DFT results

Ag$_2$Cu$_2$O$_6$Te [C2/m], (010)-oriented surface, 8.8 Å film
functional: HSEsol
remark: not the ground state
maximum local spin moment: 0.719 μB

post-perovskite F$_3$NaZn, neutral F vacancy (VF) (site 1 of 2), 30-atom cell
functional: PBEsol+D3(BJ)
maximum local spin moment: 0.120 μB

MnTe$_2$ [P$\bar{3}$m1], Ti incorporated on the Mn sublattice (TiMn), 1 in 9
functional: HSE03
maximum local spin moment: 4.089 μB

F$_4$KSm [Pnma], (001)-oriented surface, 15.3 Å film
functional: HSEsol
maximum local spin moment: 4.892 μB

InNp$_2$Pd$_2$ [P4/mbm]
functional: rVV10
remark: not the ground state
maximum local spin moment: 3.392 μB

BaHo$_2$O$_5$Pd [P4/mbm]
functional: HISS
maximum local spin moment: 3.947 μB

zinc-blende GaP, Ru incorporated on the Ga sublattice (RuGa), 1 in 27
functional: HSE06+SOC
maximum local spin moment: 0.387 μB
magnitude of the largest atomic orbital magnetic moment: 0.234 μB

Y2CoMnO6 [P21/c]
functional: r2SCAN+rVV10
maximum local spin moment: 2.761 μB

Ca$_3$O$_6$Ru [R$\bar{3}$]
functional: DFT-PBEsol
maximum local spin moment: 1.126 μB

DyVO4 [I41/amd]
functional: TASK
maximum local spin moment: 4.825 μB
measured: ordered moment 9 μB (for Dy, 1.85 K)

F$_6$IrLi [R$\bar{3}$]
functional: PBEsol+SOC
maximum local spin moment: 0.715 μB
magnitude of the largest atomic orbital magnetic moment: 0.270 μB

Br$_3$I$_3$Mg$_2$Mn [P1]
functional: r2SCAN+SOC
maximum local spin moment: 4.490 μB
magnitude of the largest atomic orbital magnetic moment: 0.011 μB